First-principles data

According to r2SCAN, Hf impurity at the Σ5 (310)[001] symmetric tilt grain boundary in face-centered cubic Cu (area per solute atom of 0.81 nm²) (remark: not checked against measurements) has a solute energy at the most stable free-surface site on either side of the fracture, relative to substitutional solution in bulk Cu (negative = segregates) of -0.28 eV.